Simulation summary

r²SCAN ΔSCF gives a Ta atom (bonded to 5 N at 2.17 to 2.27 Å and 1 Ta at 2.85 Å; 2.1 Å from the defect's centre; 4.5 Å into the electrode from the electrode's outer plane) at an N vacancy (4.4 Å into the electrode from the electrode's outer plane) in a stack of amorphous HfO2 between TaN(001) electrodes with 4.8 more O per nm² (remark: atoms' shifts narrowly missed their lab check; one small model of the interface; the stack has a lower, rebuilt form) a difference of the Ta 4f binding energy from that of gaseous TaF5 (the solid's counted from the Fermi level, and the gas's from the vacuum level) of -12.17 eV and a core-level Ta 4f binding-energy shift (relative to the mean line inside the electrode without the defect) of -0.31 eV.
r²SCAN ΔSCF gives a Ta atom (bonded to 6 N at 2.18 to 2.34 Å and 2 Ta at 2.77 to 2.82 Å; 2.3 Å into the electrode from the electrode's outer plane) in a stack of TaN(001)/a-Al$_2$O$_3$/TaN(001) stack with 4.8 extra O atoms per nm² (remark: atoms' shifts narrowly missed their lab check; one small model of the interface; the stack has a lower, rebuilt form) a difference of the Ta 4f binding energy from that of gaseous TaF5 (the solid's counted from the Fermi level, and the gas's from the vacuum level) of -12.10 eV and a core-level Ta 4f binding-energy shift (relative to the mean line inside the electrode) of -0.36 eV.
r²SCAN ΔSCF gives a Ta atom (bonded to 6 N at 2.15 to 2.23 Å and 1 Ta at 2.73 Å; 2.3 Å into the electrode from the electrode's outer plane) in a stack of TaN(001)/a-SiO$_2$/TaN(001) stack with 4.0 extra O atoms per nm² (remark: atoms' shifts narrowly missed their lab check; one small model of the interface) a difference of the Ta 4f binding energy from that of gaseous TaF5 (the solid's counted from the Fermi level, and the gas's from the vacuum level) of -12.03 eV and a core-level Ta 4f binding-energy shift (relative to the mean line inside the electrode) of -0.21 eV.